## hexagonal close-packed ruthenium, -1.5% axial strain in the [11-20] direction
PBEsol results
lowest zone-centre optic mode frequency (negative when imaginary): 197.7 cm⁻¹